Within r2SCAN, Zr₂Rh₄Pd₂B (I4/mmm, No. 139) is found to have a Bader volume averaged over Zr sites of 12.6 Å3, a Bader volume averaged over Rh sites of 16.9 Å3, a Bader volume averaged over Pd sites of 16.4 Å3 and a Bader volume averaged over B sites of 5.7 Å3.
Within r2SCAN, SrCa₂Pd₂ (C2/c, No. 15) is found to have a Bader volume averaged over Sr sites of 23.5 Å3, a Bader volume averaged over Ca sites of 19.2 Å3 and a Bader volume averaged over Pd sites of 41.7 Å3.
Within r2SCAN, Na₃Mn₂PuS₆ (C2/m, No. 12) is found to have a Bader volume averaged over Na sites of 9.2 Å3, a Bader volume averaged over Mn sites of 11.0 Å3, a Bader volume averaged over Pu sites of 18.6 Å3 and a Bader volume averaged over S sites of 29.3 Å3.
C₁₂H₁₂Br₂CuN₂ (C2/c, No. 15) was studied in r2SCAN+rVV10, where its Bader volume averaged over N sites equals 12.9 Å3, its Bader volume averaged over H sites equals 6.1 Å3, its Bader volume averaged over Cu sites equals 11.5 Å3, its Bader volume averaged over C sites equals 9.9 Å3 and its Bader volume averaged over Br sites equals 36.7 Å3.
Within r2SCAN+rVV10, Ag₄SBr₂ (P2₁/m, No. 11) is found to have a Bader volume averaged over Ag sites of 20.5 Å3, a Bader volume averaged over S sites of 20.9 Å3 and a Bader volume averaged over Br sites of 31.0 Å3.
Within r2SCAN, ZrTiMn₁₁ (Cm, No. 8) is found to have a Bader volume averaged over Zr sites of 16.4 Å3, a Bader volume averaged over Ti sites of 12.0 Å3 and a Bader volume averaged over Mn sites of 15.4 Å3.
Within r2SCAN, Ti₃CuN (Cmcm, No. 63) is found to have a Bader volume averaged over Ti sites of 11.1 Å3, a Bader volume averaged over Cu sites of 20.5 Å3 and a Bader volume averaged over N sites of 11.5 Å3.
Within r2SCAN, Pd12SiBi3 (P4/mmm) is found to have a Bader volume averaged over Pd sites of 16.2 Å3, a Bader volume averaged over Si sites of 12.4 Å3 and a Bader volume averaged over Bi sites of 18.9 Å3.